Calculated properties

AlI3 adsorbed on Al/Ni-terminated NiAl(110) / rev-vdW-DF2 (remark: this method missed its lab check on binding energies) / G$_{ads}$ (harmonic), 10 Pa, 200 °C: -0.73 eV / G$_{ads}$ (harmonic), 10 Pa, 300 °C: -0.47 eV / G$_{ads}$ (harmonic), 10 Pa, 400 °C: -0.21 eV
hexafluorobutadiene adsorbed on bare Ru(0001), coverage 0.99 per nm², intact / rev-vdW-DF2 (remark: the same calculation in r2SCAN+rVV10 missed its lab check) / energy of adsorption, negative when adsorption is favorable: -2.57 eV
AbC CbA-stacked bilayer PtSe$_2$ with antiparallel layer orientation, at 8 GPa vertical pressure, sites listed from the bottom up, capitals for anions / DFT-LDA (remark: not checked against measurements) / relative stacking energy (enthalpy) with AbC AcB set to zero: 655.77 meV per unit cell / spacing of the atomic planes bounding the van der Waals gap: 3.075 Å
dimer-reconstructed Si(100)-(2×1) surface with each dimer atom capped by one H, etch step (*Si)Si(OH)3 + OH(g) → *Si• + Si(OH)4(g) (OH• breaking the last Si-Si back bond; once the site has reacted with 2 H2O), A = 1.18 nm² per surface cell / RPBE//r²SCAN+rVV10 (remark: not checked against measurements) / E$_{rxn}$, isolated reactants to isolated products: -3.74 eV
gas-phase silylation Ru(Me-amd)2(CO)2 + SiH4 → Ru(Me-amd)(SiH3)(CO)2 + HMe-amd, HMe-amd: N,N'-dimethylacetamidine, Me-amd: N,N'-dimethylacetamidinate / ωB97M-V//ωB97X-D3(BJ) (ωB97X-V for some structures) (remark: not checked against measurements) / ΔH$_{rxn}$ at 298 K: 6.2 kJ mol⁻¹ / ΔG$_{rxn}$ (100 °C, 1 bar): -14.0 kJ mol⁻¹ / ΔG$_{rxn}$ (200 °C, 1 bar): -20.7 kJ mol⁻¹ / ΔG$_{rxn}$ (300 °C, 1 bar): -27.7 kJ mol⁻¹ / ΔG$_{rxn}$ (400 °C, 1 bar): -34.8 kJ mol⁻¹
bilayer of α-In2Se3 (fourfold side up) on α-In2Se3 (fourfold side down) in AbBcA CaBbC stacking, stacking listed bottom to top, anions in uppercase / optB86b-vdW (remark: not checked against measurements) / vacuum-aligned VBM (upper-side vacuum): -5.215 eV / conduction-band minimum (CBM) measured from the upper-surface vacuum level: -4.678 eV
Cr-doped polar orthorhombic Hf$_{0.5}$Zr$_{0.5}$O$_2$ (Pca2₁) with Cr on 18.8% of cation sites and charge-compensating vacancies on 4.69% of O sites, relaxed lattice parameters and positions (zero stress), one Hf$_{13}$Zr$_{13}$Cr$_6$O$_{61}$ SQS, no configurational averaging / r²SCAN+rVV10 (remark: not checked against measurements) / unit-cell dimension a: 5.187 Å / b lattice parameter: 5.020 Å / cell parameter c: 5.042 Å
wurtzite gallium nitride, P in an interstitial position / r2SCAN meta-GGA / phosphorus Bader net charge at a total defect charge of +3: 1.91 e / phosphorus Bader net charge at a total defect charge of +1: 0.94 e / phosphorus Bader net charge at a total defect charge of 0: 0.33 e / phosphorus Bader net charge at a total defect charge of -1: -0.12 e